When the (110) surface of Rh2Sn (Pnma) (8.4 Å film) is calculated with PBEsol, the calculated band gap is 0.00 eV.
We ran mBEEF on a 2D form of Ga6Te5Se (remark: doubtful) and found that its ionization potential is 5.49 eV.